Computed values

interstitial H near the interface of SiO2 on Si0.75Ge0.25(001) strained to Si (1.0 Å into the amorphous SiO2 from interface 2, bonded to 1 O at charge +1, bonded to 1 Si at charge -1) was studied in TASK (remark: one site in one model; shallow levels aren't counted; its rebonding leaves an atom further out short of a bond), where its equilibrium charge state with EF = E_VBM of Si0.75Ge0.25 equals 1 e and its charge state with the lowest formation energy for EF at the CBM of Si0.75Ge0.25 equals -1 e. Within r2SCAN, P_Si near the interface of HfO2/SiO2 on Si-strained Si0.75Ge0.25(001) (2.1 Å into the Si0.75Ge0.25 from interface 1, the upper (001) face of Si0.75Ge0.25 against SiO2) (remark: one site in one model; shallow levels aren't counted; includes a wider rearrangement of the stack) is found to have an equilibrium charge state with EF = E_VBM of Si0.75Ge0.25 of 1 e and a charge state with the lowest formation energy for EF at the CBM of Si0.75Ge0.25 of 0.00 e.